Calculated properties

Task: estimate the PBEsol + Landauer transport result for P segregated to the Σ3 (112)[1-10] coherent twin STGB in body-centred cubic Mo (sitting substitutionally on Mo positions, solute excess counted as 8.22 solute atoms per nm²) (remark: the same calculation in r2SCAN missed its lab check on pure metals' clean boundaries; the solute changed the boundary's structure; may not be converged).
Answer: specific resistance added to the clean boundary's 0.457 fΩ m², specific resistance 1.11 fΩ m², mean electron reflection probability 57.8 % and Landauer conductance per area 0.5230 ×10¹⁵ S/m²

Task: estimate the r²SCAN + Landauer transport result for the O interstitial solute at the 77° (9 -5 -4 -3)/(-3 8 -5 -7) asymmetric GB in hcp-Ru (site ranked 73 of 116 by stability with a machine-learned interatomic potential (1 = most stable), 1.09 solute atoms/nm²) (remark: this method missed its lab check on pure metals' clean boundaries).
Answer: specific resistance added to the clean boundary's 0.065 fΩ m², specific resistance 0.769 fΩ m², mean electron reflection probability (incident from the (9 -5 -4 -3) grain) 53.3 %, mean electron reflection probability (incident from the (-3 8 -5 -7) grain) 56.8 % and Landauer conductance per area 0.7159 ×10¹⁵ S/m²

Q: What does r²SCAN + Landauer transport give for Al at the Σ7(321)[-111] symmetric tilt GB in fcc Cu (sitting substitutionally on Cu positions, solute excess counted as 4.18 solute atoms per nm²) (remark: this method missed its lab check on pure metals' clean boundaries; may not be converged)?
A: The specific resistance added to the clean boundary's is 0.045 fΩ m², the specific resistance is 0.202 fΩ m², the mean electron reflection probability is 18.7 % and the Landauer conductance per area is 0.9295 ×10¹⁵ S/m².